Simulation summary

We ran harmonic transition-state theory on r²SCAN+rVV10//rev-vdW-DF2 on the reaction Si2H6* → SiH3SiH2* + H* on Ru/Si-terminated CsCl-type RuSi(110) precovered with 13.4 O per nm² (0.97 nm² of surface per periodic cell) (remark: the same calculation in rev-vdW-DF2 missed its lab check on clean surfaces' barriers; the surface itself rearranges; it may split as it lands; the layer has a lower arrangement that the search missed; the saddle has no imaginary mode on a rigid slab; may include a further rebuilding of the surface; DFT didn't follow the whole path) and found that its log10 of the forward rate constant in s⁻¹ (200 °C) is 10.0, its log10 of the forward rate constant in s⁻¹ (300 °C) is 10.1 and its log10 of the forward rate constant in s⁻¹ (400 °C) is 10.2.
When an O atom (bonded to 1 Ga and 3 Zn; to 2 Ga and 1 Zn without the defect; 3.22 Å from the defect) at interstitial H (charge -1; as a hydroxyl; nearest metals Zn at 2.4 Å, Ga at 2.5 Å, Ga at 2.6 Å, Zn at 2.7 Å and Ga at 3.0 Å) in gallium zinc oxide (amorphous, 1 Ga per 1 Zn) is calculated with LAK on r²SCAN geometries (remark: such values missed their lab check; a learned potential made the glass; metals trap two of the electrons; includes a lasting rearrangement of the glass), the quadrupole coupling C_Q of ¹⁷O is 3.19 MHz.
We ran r2SCAN on the Ti-decorated Σ5(001) twist GB in fcc-Cu (substitutional at Cu site, 1.56 solute atoms/nm²) (remark: the functionals differ on the solute's moment) and found that its magnetic moment of the Ti solute is 0.44 μB.
When the band of the bend of NH bonded to two Si (mixed with the antisymmetric Si-N stretch of NH bonded to two Si; the 2nd highest in wavenumber of 3 such; 3 modes per cell) on NH2/NH-terminated amorphous Si3N4 (4.3 NH2/nm², 4.3 NH/nm²) (cell covering 1.2 square nanometres) is calculated with PBEsol (remark: such values missed their lab check in r2SCAN+rVV10; one small patch, and a learned potential made the glass), the harmonic wavenumber (intensity-weighted mean) is 1064 cm-1.
When the conversion of adsorbed Rh(CH2CHCH2)(CO)2 and adsorbed hydrogen into adsorbed Rh(CO)2 and adsorbed CH3CHCH2 on Rh(100) is calculated with optB88-vdW//rev-vdW-DF2 (remark: this method puts whole depositions too far uphill), the reaction energy (each species adsorbed separately) is -0.10 eV.
When a nitrogen substitutional complexed with a germanium vacancy in Ge (at the measured lattice, charge -2, spin 1/2, about Cs symmetry, nucleus: Ge with 4 Ge at 2.45 to 2.47 Å, 4.32 Å from the atom with the most spin, mean of 2 alike) is calculated with DD-PBE0 on HSE06 geometries (remark: probably depends on the cell's size; sensitive to the k-mesh; the isotropic part lacks core polarization), the isotropic ⁷³Ge hyperfine coupling a is -4.22 MHz and the axial ⁷³Ge hyperfine coupling b (A∥ = a + 2b) is -0.96 MHz.
We ran r2SCAN on a Ga atom (bonded to 4 O; 3.04 Å from the defect) at interstitial H (charge +1; as a hydroxyl; nearest metals Ga at 2.4 Å, In at 2.7 Å, Ga at 3.0 Å, Zn at 3.1 Å and Ga at 3.4 Å) in amorphous In-Ga-Zn-O (In:Ga:Zn = 1:4:1) (remark: not checked against measurements; a learned potential made the glass; without the cell's charged background, about 0.2 eV higher per unit of positive charge; with the core hole its sign may differ) and found that its initial-state Ga 1s binding-energy shift (relative to its element's mean in the defect-free film) is 0.00 eV and its initial-state Ga 1s binding-energy shift (relative to the same atom without the defect) is 0.09 eV.
We ran RPBE on rescaled r²SCAN geometries on the argon interstitial in Pd [Fm-3m] (kick-out configuration with Ar on the Pd site, P_Ar = 1 bar, in the absence of compound formation) (remark: not checked against measurements; run without spin, though r2SCAN would give the crystal moments; the small cell strains the interstitial, raising its energy) and found that its log10 of the solubility in Ar atoms per host atom (100 °C) is -116.4, its log10 of the solubility in Ar atoms per host atom (400 °C) is -66.8 and its log10 of the solubility in Ar atoms per host atom (800 °C) is -43.8.
We ran r²SCAN with HSE06 band edges on interstitial Zn in hexagonal La2O3 [P-3m1] (remark: r2SCAN misplaces the host's 4f levels; a lower state may be missing; the host's gap may be too narrow) and found that its transition level below conduction band (-3/-4) is 0.42 eV.
When wurtzite Zn0.67Mg0.33O with Al on 8.33% of the cation sites and compensating vacancies on 4.17% of the cation sites (stress-free, one quasi-random Zn26Mg16Al4O48 cell, uniform polarization reversal through the layered hexagonal structure) is calculated with r²SCAN+rVV10, the volume per cation site (at the transition state) is 22.48 Å³, the c/a ratio (at the transition state) is 1.431 and the calculated band gap (at the transition state) is 1.96 eV.
We ran HSE06 on r²SCAN geometries on an O atom (bonded to 1 In and 2 Ga; 3.20 Å from the defect) at interstitial H (charge +1; as a hydroxyl; nearest metals Ga at 2.4 Å, Ga at 2.7 Å, In at 2.8 Å, In at 2.8 Å and In at 2.8 Å) in amorphous In-Ga oxide (In:Ga = 1:1) (remark: such values missed their lab check; a learned potential made the glass) and found that its quadrupole coupling C_Q of ¹⁷O is 5.67 MHz.
When indium substituting for hafnium complexed with the lithium interstitial in monoclinic HfO2 [P21/c] (charge +1, spin 1/2, about C1 symmetry, nucleus: Hf with 7 O at 2.05 to 2.24 Å, 3.56 Å from the atom with the most spin) is calculated with HSE06 (remark: the isotropic part lacks core polarization), the principal ¹⁷⁷Hf hyperfine value (smallest in size) is -11.3 MHz, the principal ¹⁷⁷Hf hyperfine value (middle in size) is -11.5 MHz and the principal ¹⁷⁷Hf hyperfine value (largest in size) is -12.8 MHz.